| Crystal | Space group | System | Method | Remark | Result |
|---|---|---|---|---|---|
| SiGe | Imm2 | -2.25% biaxial strain in the (100) plane | HSE06@PBE | - | calculated smallest direct gap 1.475 eV |
| SnWO5 | Pm | - | DFT-PBEsol | doubtful | electron effective mass 0.45 m_e |
| Pb2ZrHfO6 | Pmm2 | -1% biaxial strain in the (001) plane | DFT-PBEsol | - | electron effective mass 0.32 m_e |
| Ta3W2C5 | C2/m | - | rev-vdW-DF2 | doubtful: it includes the strain energy of another functional's geometry | formation energy -0.3 eV/atom |